| Crystal | Space group | System | Functional | Remark | Surface energy [J/m2] |
|---|---|---|---|---|---|
| ScZrSi | P4/nmm | (100) surface, 16.0 Å film | MACE-MPA-0 (machine-learned potential) | - | 1.51 |
| (0 0 1) PbClBr surface | Pnma | 13.7 Å film | PET-OMAD-S (machine-learned potential) | doubtful: the cell, or its vacuum, may be too small for this result | 0.16 |
| (0 0 1) LiCrGe2O6 surface | C2/c | 10.2 Å film | GGA-PBEsol | - | 1.19 |
| (0 1 0) Mg2Cd2STe3 surface | Cm | 11.1 Å film | PET-OMAD-S+D3(BJ) (machine-learned potential) | - | 0.53 |
| (11-20) Sr2PtNiO6 surface | R-3 | 5.6 Å film | PET-OMAD-S (machine-learned potential) | - | 0.89 |
| (10-10) Hf2ZnC surface | P6_3/mmc | 5.6 Å film | PET-MAD-S 1.6 (machine-learned potential) | - | 2.25 |
| (1 1 0) Zr3FeN surface | Cmcm | 12.5 Å film | r2SCAN+rVV10 | - | 2.31 |
| (10-10) β-Ca3N2 surface | - | 5.3 Å film | HSE | - | 1.25 |